Simulation summary

compound  case  functional  remark  Ru 3d5/2 BE shift from the substrate signal [eV]
clean RuAl(110)  surface Ru atom (bonded to H, 6 Al and 4 Ru, and to C and Al of the adsorbate; 0.2 Å above the adsorbate-free surface's top heavy atom) beside intact adsorbed AlEt3, coverage = 1.00/nm2  RPBE ΔSCF on r2SCAN+rVV10 geometries  its lab check passed, but had no case like this  0.15